DFT results

Task: estimate the r2SCAN with HSE06 band edges result for a Mg_Nd center in Na5Nd4Si4O16F (space group #82) (remark: further charges may be stable).
Answer: number of unpaired electrons outside 4f shells in charge state 0 1 and number of unpaired electrons outside 4f shells in charge state -1 0.00

Q: What does r2SCAN with HSE06 band edges give for a Nd_Rb center in RbNdMo2O8 (space group #60)?
A: The number of unpaired electrons outside 4f shells in charge state +2 is 0.00 and the number of unpaired electrons outside 4f shells in charge state +1 is 1.

Q: What does r2SCAN with HSE06 band edges give for a Ge-on-Dy antisite defect in Cu1 Dy3 Ge1 Se7 (space group P6₃, #173) (remark: further charges may be stable)?
A: The number of unpaired electrons outside 4f shells in charge state 0 is 1 and the number of unpaired electrons outside 4f shells in charge state -1 is 0.00.

Task: estimate the r2SCAN with HSE06 band edges result for a Tb_Hg center in MgHgSi2P4 (space group #82).
Answer: number of unpaired electrons outside 4f shells in charge state +1 0.00 and number of unpaired electrons outside 4f shells in charge state 0 1